Computed values

Crystal, Space group, Case, Functional, (1+/1-) level relative to the valence band maximum [eV], (1+/1-) level's depth below the conduction band minimum [eV]
Na2 O7 Sb4, C2/c, Hᵢ, HSE06, 2.77, 1.27